Simulation summary

With r2SCAN, we obtain for La₃Cu₅ (space group Cmcm, orthorhombic) an enthalpy of formation of -0.18 eV/atom.
Calculations on Ga₂TeS (space group Pmma, orthorhombic) with HSE06+D3 yield an enthalpy of formation of -0.55 eV/atom.
Calculations on KTi₈Nb₄TlPb₂Sn₃ (space group C2/m, monoclinic) with r2SCAN+rVV10 yield an enthalpy of formation of -0.26 eV/atom.
Calculations on Sc3RuBr4 (space group P21/m) with r2SCAN+rVV10 yield an enthalpy of formation of -1.45 eV/atom.